Calculated properties

PBEsol predicts that AlScCTe (R3m, No. 160) has a unit-cell edge length a of 3.795 angstrom and a unit-cell edge length c of 20.49 angstrom.